| crystal | system | functional | remark | Ru Bader charge (ground state) [e] | Q_Bader of Ru (final state, incl. core-hole charge) [e] |
|---|---|---|---|---|---|
| bare (0001)-oriented ruthenium surface | surface Ru atom (bonded to 9 Ru, and to N and Ti of the adsorbate; 0.1 Å above the adsorbate-free surface's top heavy atom; one of 2 alike) beside the adsorbed product of the step Ti(NMe2)4 → Ti(NMe2)3* + NMe2*, coverage 0.99 per nm² | r2SCAN on r2SCAN+rVV10 geometries | the product may have lower forms | 0.02 | -0.25 |
| clean RuAl(110) surface | surface Ru atom (bonded to 6 Al and 4 Ru, and to S of the adsorbate; 0.1 Å above the adsorbate-free surface's top heavy atom; one of 2 alike) beside reacted COS (split into CO (on Ru) and S (on Al and Ru)), coverage 1.00 per nm² | r2SCAN on r2SCAN+rVV10 geometries | other products may be lower | -1.37 | -1.31 |